First-principles data

1. Ba2GaSn3 (Pmm2): r2SCAN wavelength (dip in reflectance) 470 nm, reflectance (dip in reflectance) 40 %
2. Y2RuCu (P4/mmm): r2SCAN wavelength (dip in reflectance) 390 nm, reflectance (dip in reflectance) 34 %
3. Ti4Ta2WMo2 (P-1): r2SCAN wavelength (dip in reflectance) 470 nm, reflectance (dip in reflectance) 49 %
4. full-Heusler Rh2MnSn: r2SCAN wavelength (dip in reflectance) 440 nm, reflectance (dip in reflectance) 37 %
5. La2AgZn4In3 (P-4m2): r2SCAN wavelength (dip in reflectance) 420 nm, reflectance (dip in reflectance) 47 %
6. Mg2Zn5Ga3 (Ibam): r2SCAN wavelength (dip in reflectance) 480 nm, reflectance (dip in reflectance) 66 %
7. YbPdAl (Pnma): r2SCAN wavelength (dip in reflectance) 480 nm, reflectance (dip in reflectance) 56 %
8. AsTeO5 (C2/c): r2SCAN wavelength (dip in reflectance) 580 nm, reflectance (dip in reflectance) 8 %